amorphous multicomponent oxide with In, Ga and Zn cations in a mole ratio of 1:3:6, Ga atom (bonded to 4 O at 1.81 to 1.87 Å), pristine, quenched model 8
functional: r2SCAN with semicore states
remark: such values missed their lab check; a learned potential made the glass
quadrupole coupling C_Q of ⁷¹Ga: 19.4 MHz

aminated monoclinic HfO₂(001) with surface densities of 3.8 bridging NH₂/nm² and 3.8 bridging OH/nm², band of the bend of OH bonded to two Hf (the 2nd highest in wavenumber of 3 such; one mode per cell) at the reacting site after the step N-H* + MoO2Cl2 → N-MoO2Cl* + HCl, 1.1 nm² per periodic cell
functional: rev-vdW-DF2
remark: such values missed their lab check in r2SCAN+rVV10; the product may have lower forms
harmonic wavenumber: 1207 cm-1

low-density a-InGaZnO₄ (ρ = 4.75 g/cm³), O atom (neighbours Ga at 1.82 Å (which has 4 O), In at 2.12 Å (5 O), In at 2.14 Å (3 O); 3.41 Å from the defect) at an O vacancy holding one H (charge 0; as H on metal; the missing O was bonded to 2 In and 1 Ga; nearest metals Ga at 1.8 Å, In at 2.3 Å, Zn at 2.9 Å, In at 3.0 Å and Ga at 3.1 Å)
functional: LAK on r2SCAN geometries
remark: a learned potential made the glass; this form is never the stable one in HSE06
net s spin on the atom (in its PAW sphere): 0.010 electrons
net p spin on the atom (in its PAW sphere): 0.059 electrons

a-Ga-Zn-O (cation ratio Ga:Zn = 2:1), Ga atom (with a share of the trapped electrons; neighbours O at 1.89, 1.89 and 1.94 Å; nearest metal Ga at 2.43 Å; 1.22 Å from the defect) at an O vacancy holding one H (charge -1; as H on metal; the missing O was bonded to 3 Ga; nearest metals Ga at 1.2 Å, Ga at 1.8 Å, Ga at 2.8 Å, Ga at 2.9 Å and Zn at 3.5 Å)
functional: r2SCAN
remark: not checked against measurements; a learned potential made the glass; metals trap two of the electrons; without the cell's charged background, about 0.2 eV higher per unit of positive charge; with the core hole its sign may differ
initial-state Ga 1s binding-energy shift (relative to its element's mean in the defect-free film): -0.01 eV
initial-state Ga 1s binding-energy shift (relative to the same atom without the defect): -0.14 eV

indium dangling bond with two As neighbours and one O neighbour plus an added Cl atom, near an Al₂O₃/InAs(001) (In-terminated) interface, 0.5 Å into InAs from its cation-terminated (001) underside, which forms interface 2 with Al₂O₃
functional: r2SCAN
remark: one site in one model; shallow levels aren't counted; a lower structure may be missing; includes a wider rearrangement of the stack
stable charge across the gap of InAs: 0.00 e

the gas-phase reaction CoCp(CO)2 + SiF(OSiH3)3 → CoF(CO)2 + Si(OSiH3)3(cyclo[CHCHCHCHCH]), second reactant: a molecular model of a fluoride; surface modeled: silica
functional: transition-state theory with Eckart tunneling on r2SCAN-D4//ωB97X-D3(BJ)
remark: not checked against measurements; another of the model's groups binds in the highest saddle, which may lie too low; needs a change of spin, so may be far slower; another path, which needs no crossing of spins, may set the rate
log10 of the rate constant in cm³ molecule⁻¹ s⁻¹ (100 °C, triplet path, high-pressure limit): -45.5
log10 of the rate constant in cm³ molecule⁻¹ s⁻¹ (200 °C, triplet path, high-pressure limit): -39.1
log10 of the rate constant in cm³ molecule⁻¹ s⁻¹ (300 °C, triplet path, high-pressure limit): -35.0
log10 of the rate constant in cm³ molecule⁻¹ s⁻¹ (400 °C, triplet path, high-pressure limit): -32.1

NH₂NH(ads) on Mo(321) precovered with cyclopentadienyl (Cp) groups at 2.4 per nm², slab cell with a surface area of 1.67 nm²
functional: rev-vdW-DF2
remark: this method missed its lab check on clean surfaces; the layer has a lower arrangement that the search missed; the clean surface's cell may differ in width
change in adsorption energy from the clean surface (positive if weaker): 0.59 eV

bare tetragonal SrTiO3(001), SrO-ended, ordered monolayer of the phosphonic acid C8H19O3P (R-PO(OH)2 → RPO3H* + H*, R = octyl, H* on a surface anion), 1-molecule cell, 3.3 molecules/nm²
functional: r2SCAN+rVV10 on rev-vdW-DF2 geometries
remark: this kind of calculation missed its lab check; such changes were mostly too negative
change in work function on coating (the step in the vacuum level, with no band bending): 2.09 eV

m-ZrO₂, vanadium replacing Zr, charge +2, spin 1/2, about C1 symmetry, nucleus: V with 6 O at 1.71 to 2.35 Å, part of the defect, 2.86 Å from the atom with the most spin
functional: HSE06
remark: a lower, rearranged state exists
net spin on the atom (in its Voronoi cell): -0.020 electrons
net s spin on the atom (in its PAW sphere): -0.001 electrons
net p spin on the atom (in its PAW sphere): -0.001 electrons
net d spin on the atom (in its PAW sphere): -0.019 electrons

zinc-blende SiC, vanadium replacing Si, 3C polytype, charge -1, spin 1, about Td symmetry, nucleus: Si with 4 C at 1.88 to 1.89 Å, 4.35 Å from the atom with the most spin, mean of 6 alike
functional: HSE06
net spin on the atom (in its Voronoi cell): 0.000 electrons

ZrHfO₄ (Pc), C replacing O adjacent to F replacing O (C_O–F_O), polar orthorhombic phase, Hf, Zr alternating by (001) plane, charge 0, spin 1/2, O site (1 Hf, 2 Zr, mean 2.11 Å) plus O site (2 Hf, 2 Zr, mean 2.19 Å), approx. C1 symmetry
functional: HSE06
remark: this charge is never the stable one
net spin on all the C atoms: 0.68 electrons
net spin on all the F atoms: 0.00 electrons
net spin on all the Hf atoms: 0.05 electrons
net spin on all the O atoms: 0.19 electrons
net spin on all the Zr atoms: 0.08 electrons

Ga3AlP4 (P-43m), interstitial F, an ordered alloy
functional: HSE06
remark: a lower state may be missing; this method missed its lab check
highest stable charge: 1 e
lowest stable charge: -1 e

Ir(111) surface with a 1/4 ML (2×2) oxygen overlayer in fcc hollow sites, surface Ir atom (bonded to 9 Ir, and to Cl of the adsorbate; 1.2 Å below the adsorbate-free surface's top heavy atom; one of 3 alike) beside reacted SnCl4 (split into ClSn (on Ir) and 3 × Cl (on Ir)), surface coverage 0.98 nm⁻²
functional: PBEsol ΔSCF on r2SCAN+rVV10 geometries
remark: its lab check passed, but had no case like this; other products may be lower
core-level Ir 4f7/2 binding energy (from the Fermi level, calibrated to one measured line): 60.52 eV
core-level Ir 4f7/2 binding-energy shift (relative to the substrate's own line): -0.28 eV

Si(111) surface with each outermost Si atom capped by one H atom, intact adsorbed TaF5, surface coverage 0.87 nm⁻²
functional: r2SCAN on r2SCAN+rVV10 geometries
shift of the vacuum level by the adsorbate (relative to the adsorbate-free surface): 0.39 eV

perovskite SrZrO3 with 1 Na for Sr and 1 F for O in 8 formula units, lowest arrangement found, stress-free, space group Pm, pseudocubic axes a ≤ b ≤ c
functional: r2SCAN+rVV10
remark: not checked against measurements; the cell is polar, so this may be a frozen ferroelectric's response; includes local shifts around the defects
ionic polarization from formal charges: 2.8 μC/cm²

CoAl (Pm-3m), in uniaxial strain normal to (110), lateral lattice held
functional: r2SCAN
remark: run without spin, though a magnetic state lies lower at the highest stress
lowest phonon frequency (over a small supercell's wavevectors without the translations, negative if imaginary, at 12% tensile strain): 3.69 THz

an extra C atom in amorphous Ru70Ta30, in one cell, at the most stable site, with nearby atoms Ru 2.07, Ru 2.09, Ru 2.14, Ru 2.19, Ta 2.31, Ta 2.35, Ta 2.43 Å away
functional: r2SCAN
remark: a learned potential made the glass
Bader charge of C: -1.19 e
rough partial volume of C: 5.9 Å³
largest displacement of a host atom (one of Ru): 0.71 Å

OH⁻ attack on SiH(SiH₃)F-H (a cluster representing silicon) with Si–H cleavage in water, with 3 extra explicit water molecules and 1 M etchant, via an associative route
functional: DLPNO-CCSD(T)/CBS//B3LYP-D4 plus ωB97M-V/SMD solvation
remark: this method missed its lab check
Gibbs energy of the first intermediate relative to the separated reactants (adduct, 25 °C): -14.3 kJ/mol
Gibbs energy of the second intermediate relative to the separated reactants (with the bond broken and a new group on the center, 25 °C): 24.2 kJ/mol
Gibbs energy of the product complex relative to the separated reactants (25 °C): -95.9 kJ/mol

a single Fe adatom on Zr(0001)
functional: RPBE
remark: the same calculation in r2SCAN+rVV10 missed its lab check on barriers; the adatom is metastable, as it's lower once it enters or rearranges the surface; functionals disagree on its spin; the slab's magnetism may be an artefact
hopping diffusion barrier in the easiest direction: 0.231 eV

cluster of 5 Nb atoms on pristine, unpassivated wurtzite ZnO(101̄0), most favorable adsorption geometry found, cluster unreacted with the surface
functional: rev-vdW-DF2
remark: the same calculation in r2SCAN+rVV10 missed its lab check; a larger cell may hold a lower, longer shape; rests on an intact structure that is metastable against reacting with the surface
binding energy per atom against isolated adatoms (positive if bound): 1.55 eV
energy to detach one atom as an isolated adatom: 1.97 eV
energy per atom relative to the bulk metal: 1.78 eV

a-In-Ga-O (cation ratio In:Ga = 3:1), O atom (bonded to 3 In; 3.87 Å from the defect) at an O vacancy (charge +2; the missing O was bonded to 3 In and 1 Ga; nearest metals In at 2.0 Å, In at 2.0 Å, Ga at 2.2 Å, In at 2.6 Å and Ga at 3.7 Å)
functional: LAK on r2SCAN geometries
remark: such values missed their lab check; a learned potential made the glass
quadrupole coupling C_Q of ¹⁷O: 4.40 MHz

amorphous multicomponent oxide with In, Ga and Zn cations in a mole ratio of 1:4:1, Ga atom (bonded to 4 O at 1.83 to 1.87 Å) (the higher in coupling of 2 such), pristine, quenched model 8
functional: LAK on r2SCAN geometries
remark: such values missed their lab check; a learned potential made the glass
quadrupole coupling C_Q of ⁷¹Ga: 16.7 MHz

amorphous Ga₂O₃, O atom (bonded to 3 Ga at 1.88 to 1.95 Å), pristine, quenched model 6
functional: LAK on r2SCAN geometries
remark: such values missed their lab check; a learned potential made the glass
quadrupole coupling C_Q of ¹⁷O: 5.25 MHz

inward B transport at the tetragonal MoSi₂(110) surface terminated by both Mo and Si, 1.9 × 10¹⁴ B atoms/cm², from the preferred adsorption site to the preferred site up to 2.15 Å below the surface
functional: r2SCAN+rVV10 + harmonic transition-state theory on rescaled rev-vdW-DF2 geometries and vibrations
remark: not checked against measurements; the highest saddle may be that of a move along the surface; the saddle leads to a state with a displaced host atom
log10 of the rate constant in s⁻¹ (200 °C): 10.2
log10 of the rate constant in s⁻¹ (300 °C): 10.7
log10 of the rate constant in s⁻¹ (400 °C): 11.0